A neutral Cl vacancy (site 2 of 2) in KNaSn2Cl6 in R3 (40-atom cell) was studied in r2SCAN, where its computed widest gap near the Fermi level equals 1.766 eV and its computed gap between filled and empty levels equals 0.000 eV. Within PBEsol, Ga_Cd in MgCdZnS3 in Cm (Ga doping level: 25%) is found to have a computed widest gap near the Fermi level of 1.675 eV and a computed gap between filled and empty levels of 0.000 eV. Within DD-r2SCANH, KP in P2_12_12_1 is found to have a computed widest gap near the Fermi level of 2.221 eV and a computed gap between filled and empty levels of 2.221 eV. Within PBEsol, Ge_Mg in MgSiO3 post-perovskite in Cmcm (sublattice concentration 1/6) is found to have a computed widest gap near the Fermi level of 3.266 eV and a computed gap between filled and empty levels of 3.266 eV. As measured, undoped MgSiO3 (enstatite, Pbca) has a band gap of 8.8 eV (300 K, normal-incidence specular reflectance). Al_Be in NaBeP in P-6m2 (Al doping level: 25%) was studied in PBEsol, where its computed widest gap near the Fermi level equals 0.542 eV and its computed gap between filled and empty levels equals 0.000 eV. In2Al3PAs4 in P1 was studied in PBEsol, where its computed widest gap near the Fermi level equals 0.973 eV and its computed gap between filled and empty levels equals 0.973 eV. Within HSE12s, Y2CoS2Te2O14 in P-1 is found to have a computed widest gap near the Fermi level of 5.408 eV, a computed gap between filled and empty levels of 5.408 eV and a largest spin moment on one atom of 2.741 μB. Within HSE06, In_Pb (next to 1 Se and 5 Te) in Pb4SeTe3 in P-1 (sublattice concentration 1/16) (remark: doubtful) is found to have a computed widest gap near the Fermi level of 0.354 eV. Ba2Ag2Se3 in P-1 was studied in SCAN+rVV10, where its computed widest gap near the Fermi level equals 1.435 eV and its computed gap between filled and empty levels equals 1.435 eV. K2LaYO4 in P2/m was studied in LDA, where its computed widest gap near the Fermi level equals 3.442 eV and its computed gap between filled and empty levels equals 3.442 eV. Sn_Si (site 2 of 2) in Ge4Si in Cm (sublattice concentration 1/6) was studied in HSE06, where its computed widest gap near the Fermi level equals 0.913 eV and its computed gap between filled and empty levels equals 0.913 eV. Measurements on undoped Ge0.8Si0.2 (alloy, Fd-3m) find a band gap of 0.86 eV (single crystal). Within HSE06, GaAl5N5P in R3 is found to have a computed widest gap near the Fermi level of 3.297 eV and a computed gap between filled and empty levels of 3.297 eV. AcGaF6 in R-3m was studied in revPBE0, where its computed widest gap near the Fermi level equals 9.473 eV and its computed gap between filled and empty levels equals 9.473 eV. Mo_Lu in M'-type LuTaO4 (sublattice concentration 1/4) was studied in HSE06 (remark: doubtful), where its computed widest gap near the Fermi level equals 3.093 eV. Au_Ta in B-Ta2O5 (sublattice concentration 1/12) was studied in rev-vdW-DF2, where its computed widest gap near the Fermi level equals 1.411 eV and its computed gap between filled and empty levels equals 1.411 eV. Experiment gives Ta2O5 (phase not stated) a band gap of 4.0 eV (n-type). N_O (4-fold site) in Zr3SiO8 in I-42m (sublattice concentration 1/32) was studied in HSE06, where its computed widest gap near the Fermi level equals 2.566 eV, its computed gap between filled and empty levels equals 2.154 eV, its net spin moment of the cell equals 1 μB and its largest spin moment on one atom equals 0.579 μB. C_N (site 4 of 7) in Al2B5N7 in R3m (C doping level: 14.3%) was studied in HSE06, where its computed widest gap near the Fermi level equals 1.018 eV and its computed gap between filled and empty levels equals 0.000 eV. Within HSE06, 4H-SiC is found to have a computed widest gap near the Fermi level of 3.148 eV and a computed gap between filled and empty levels of 3.148 eV. In experiments on it, the band gap is 3.3 eV (4H, approximate). Within HSE06, Mg2PbSnSe4 in Pmm2 is found to have a computed widest gap near the Fermi level of 1.157 eV and a computed gap between filled and empty levels of 1.157 eV. V_Te[0] in SrAl2Te4 in I422 (28-atom supercell) was studied in CAM-B3LYP, where its computed widest gap near the Fermi level equals 4.403 eV and its computed gap between filled and empty levels equals 4.403 eV. Al_Ni in Ni2GeO4 in Fd-3m (sublattice concentration 1/8) was studied in r2SCAN+rVV10 (remark: doubtful: the moment doesn't fit the electron count, so bands are partly filled on this k-mesh), where its computed widest gap near the Fermi level equals 1.848 eV and its computed gap between filled and empty levels equals 0.000 eV. Within HSE06, V_Al[0] (site 6 of 7) in GaAl7P4As4 in P1 (32-atom supercell) (remark: doubtful: the moment doesn't fit the electron count, so bands are partly filled on this k-mesh) is found to have a computed widest gap near the Fermi level of 1.018 eV, a computed gap between filled and empty levels of 0.000 eV, a net spin moment of the cell of 2 μB and a largest spin moment on one atom of 0.422 μB. Within DSH, Fe_Zn (site 1 of 2) in MgCd3Zn2O6 in Pm (sublattice concentration 1/4) (remark: doubtful: the moment doesn't fit the electron count, so bands are partly filled on this k-mesh) is found to have a computed widest gap near the Fermi level of 1.446 eV, a computed gap between filled and empty levels of 0.000 eV, a net spin moment of the cell of 5 μB and a largest spin moment on one atom of 4.345 μB. Within HSE06, a neutral F vacancy in YBiO2F2 in P-4m2 (24-atom cell) is found to have a computed widest gap near the Fermi level of 1.229 eV, a computed gap between filled and empty levels of 0.732 eV, a net spin moment of the cell of 1 μB and a largest spin moment on one atom of 0.146 μB.